bare W(110) slab, reaction [C4H10O3P]H* + HfI4 → [C4H10O3P]HfI3* + HI at a full inhibitor layer of butylphosphonic acid (bound by BuPO3H2 → PC4H10O3* + ½ H2; 5.4 per nm²), 1.48 nm² periodic slab, gas held at 10 Pa | transition-state theory on rev-vdW-DF2//r2SCAN+rVV10 (remark: not checked against measurements; from a constrained structure, not a true saddle; the final products' energy is unknown; with estimated vibrations) | log10 of the net rate per site in s⁻¹, ignoring competing reactions (150 °C) -49.1 | log10 of the net rate per site in s⁻¹, ignoring competing reactions (250 °C) -40.1 | log10 of the net rate per site in s⁻¹, ignoring competing reactions (350 °C) -34.0
SiCl2OC(CH3)(CHC(CH3)(O)) adsorbed on Si-terminated MnP-type RhSi(011) (axes b < a < c) | rev-vdW-DF2 (remark: this method missed its lab check; some starts fell apart, so it may be short-lived) | formation energy (against CH4(g), H2O(g), SiH4(g), HCl(g) and H2(g)) 0.39 eV
gaseous SnH3(SiH3), name: trihydrido(silyl)tin | B2GP-PLYP-D3(BJ)//ωB97X-D3(BJ) (remark: not checked against measurements) | vertical ionization energy 10.07 eV | adiabatic ionization energy 9.04 eV
a-HfO2 with OH coverage of 6.7 nm⁻², surface Hf atom (bonded to 7 O; 2.6 Å below the adsorbate-free surface's top heavy atom) beside intact adsorbed Zr(NMe2)4, adsorbed at an areal density of 0.84/nm² | PBEsol ΔSCF on r2SCAN+rVV10 geometries (remark: its lab check passed, but had no case like this; one small patch, and a learned potential made the glass; its calibration, in a metal, may not carry over; at best metastable, as a reacted form is lower; a bond of the surface opens; less sure for a transition metal in a compound) | core-level Hf 4f7/2 binding energy (from the vacuum level of the adsorbate-free surface, calibrated to one measured line) 20.69 eV
La-substituted ZrO2 in the tetragonal P42/nmc structure (6.25% of cation sites, filled layer by layer in adjacent planes normal to the polar phase's c axis) with charge-balancing vacancies on 1.56% of the O sublattice, fully relaxed Zr30La2O63 supercell | r2SCAN+rVV10 | density 6.115 g/cm³ | effective polar phonon frequency 225 cm-1
a-AlN, one Ne atom, lowest-energy solute site in one amorphous cell, centred 2.47 Å from the nearest atom of the solute-free host, minimum solute–host separation r(Ne–Al) = 2.52 Å | r2SCAN on r2SCAN+rVV10 geometries (remark: not checked against measurements; a learned potential made the glass) | solution energy (from the free gas, negative if bound) 0.53 eV
Ru(CH2C(CH)CH2)(CO)3(ads) on Ru(10-15) | RPBE//rev-vdW-DF2 (remark: the same calculation in rev-vdW-DF2 missed its lab check; some starts fell apart, so it may be short-lived) | formation energy (against Ru(s), CH4(g), H2O(g) and H2(g)) 8.40 eV
bare W(110) surface relative to amorphous SiO2 with 4.1 OH nm⁻², initial uptake of (diisopropylamino)silane after the inhibitor aniline (100 Pa; a layer with a one-molecule gap in each cell wherever it stays), precursor pressure of 10 Pa | transition-state theory on optB88-vdW//r2SCAN+rVV10 (no better than guessing on published processes) (remark: r2SCAN+rVV10 missed its lab check on sticking probabilities; first steps on ideal surfaces, not a film's selectivity; one patch of a glass that a learned potential made; the reference surface relaxed to a lower form; the slab has a lower form; this approach missed its lab check on selectivity; uptake on W(110) may be too high) | log10 of the uptake rate on W(110) over that on SiO2 (150 °C) 0.0 | log10 of the uptake rate on W(110) over that on SiO2 (250 °C) 0.0 | log10 of the uptake rate on W(110) over that on SiO2 (350 °C) 0.1
CH3CN(ads) on the mixed Ni–Si termination of NiSi(010) (unit cell edges b < a < c) | RPBE//rev-vdW-DF2 (remark: the same calculation in rev-vdW-DF2 missed its lab check on binding energies) | harmonic free energy of adsorption at 10 Pa (200 °C) 0.27 eV | harmonic free energy of adsorption at 10 Pa (300 °C) 0.52 eV | harmonic free energy of adsorption at 10 Pa (400 °C) 0.77 eV
reaction HMe-amd* → Me-amd* + H* on Al/Ni-terminated NiAl(110), HMe-amd: N,N'-dimethylacetamidine, Me-amd: N,N'-dimethylacetamidinate | rev-vdW-DF2 | N-H distance in the transition state (breaking bond) 1.37 Å | magnitude of the transition state's imaginary frequency (rigid slab) 950 cm-1 | net Bader charge on the adsorbate in the transition state -0.61 e | zero-point correction to the forward barrier -0.19 eV
atomic C adsorbed on Rh(111) precovered with 4.0 C per nm², 1.01 nm² cell | rev-vdW-DF2 | shortest bond from adsorbate C to surface Rh 1.89 Å
gas-phase reaction Ga(OEt) → GaH + MeCHO | transition-state theory on ωB97M(2)//PBE0-D3(BJ) (remark: not checked against measurements; the saddle lies below the separated products) | log10 of the high-pressure rate constant in s⁻¹ (200 °C) -4.8 | log10 of the high-pressure rate constant in s⁻¹ (300 °C) -1.4 | log10 of the high-pressure rate constant in s⁻¹ (400 °C) 1.0
amorphous InGaZnO4, Zn atom (bonded to 4 O; 2.94 Å from the defect) at interstitial H (charge +1; as a hydroxyl; nearest metals Ga at 2.5 Å, Zn at 2.5 Å, Zn at 2.7 Å, Ga at 2.7 Å and Ga at 2.8 Å) | HSE06 on r2SCAN geometries (remark: such values missed their lab check; a learned potential made the glass; includes a lasting rearrangement of the glass) | quadrupole coupling C_Q of ⁶⁷Zn -20.6 MHz
α-cristobalite SiO2(101) with 2.4 -OSi(CH3)3 nm⁻² and 2.4 OH nm⁻², etch step (*O)Si(CH3)3 + H2O(g) → (*O)Si(CH3)2(OH) + CH4(g) (H2O replacing CH3), surface unit cell of 1.63 nm² | r2SCAN+rVV10 | Si-O distance at the transition state (a bond that the reaction forms) 1.82 Å | C-H distance at the transition state (a bond that the reaction forms) 1.55 Å | O-H distance at the transition state (a bond that the reaction breaks) 1.10 Å | Si-C distance at the transition state (a bond that the reaction breaks) 2.22 Å | lower bound on the transition state's imaginary frequency 1019 cm-1
β-Si3N4, Hf incorporated on the Si sublattice, spin-polarized, total moment 1 μB at charge state -1 and 0 μB at charge state -2 | hybrid DFT (HSE06) | mass-weighted displacement ΔQ between the charge states (-1/-2) 2.26 amu^½ Å | largest displacement of an atom between the charge states (-1/-2) 0.22 Å
antipolar o-ZrO2 (Pbca) with Ge substituted at 12.5% of the cation sites, cell and ions relaxed to zero stress, single Zr28Ge4O64 SQS cell | r2SCAN+rVV10 | volume per cation site 33.18 Å³
CoSi2 (Fm-3m), γ-line for a rigid shift of 1/2[1-10] on the (111) plane, interplanar spacing 1.53 Å at the slip plane | LDA on r2SCAN geometries (remark: not checked against measurements) | unstable stacking fault energy (relaxed only along the normal) 1967 mJ/m²
one Co atom on free-standing graphene with a divacancy, at its deepest site | r2SCAN+rVV10 (remark: the spin state depends on the k-mesh) | Hirshfeld moment of Co 1.73 μB | net spin moment 1 μB
gas-phase reaction Hf(CH3)2Cp2 + SiF(OSiH3)3 → Hf(CH3)Cp2F + Si(CH3)(OSiH3)3, second reactant: a molecular model of a fluoride; surface modeled: silica | PBE0-D3(BJ)//ωB97X-D3(BJ) (remark: not checked against measurements) | activation enthalpy at 298 K (from separated reactants, singlet path) 79.8 kJ/mol
Al7BN8 (Cm), Sn incorporated on the Al sublattice, ordered alloy, 4b site with 4 N nearest neighbors at an average distance of 1.90 Å, chemical potentials set to those of the pure elements | r2SCAN with HSE06 band edges (remark: not checked against measurements) | formation energy with Fermi level in mid gap 4.11 eV | most stable charge with Fermi level in mid gap 1 e
the reaction PF2* → PF* + F* on Si-terminated NiSi2(111) | RPBE//rev-vdW-DF2 | activation barrier from the adsorbed reactant 0.79 eV
gas-phase abstraction pathway from CrO2Cl2 + H to CrO2Cl + HCl | transition-state theory with Eckart tunneling on PBE0-D3(BJ)//ωB97X-D3(BJ) (remark: not checked against measurements) | log10 of the rate constant in cm³ molecule⁻¹ s⁻¹ (100 °C, high-pressure limit) -11.0 | log10 of the rate constant in cm³ molecule⁻¹ s⁻¹ (200 °C, high-pressure limit) -10.8 | log10 of the rate constant in cm³ molecule⁻¹ s⁻¹ (300 °C, high-pressure limit) -10.7 | log10 of the rate constant in cm³ molecule⁻¹ s⁻¹ (400 °C, high-pressure limit) -10.6
(2×1) Ge(001) with H termination everywhere else, band of the Ge-H stretch of GeH bonded to two Ge (one mode per cell) at the reacting site after the step GeH3* → GeH* + H2(g) (at the two atoms of one dimer (Ge-GeH3 and Ge-H)), 2.6 nm² supercell | rev-vdW-DF2 (remark: the product may have lower forms) | mean length of the stretching bonds 1.624 Å
gas-phase dissociative ionization e⁻ + BMe2(NH2) → BMe(NH2) + CH3⁺ + 2 e⁻ | ωB97M-V//ωB97X-D3(BJ) (remark: not checked against measurements) | thermochemical threshold energy at 0 K 14.24 eV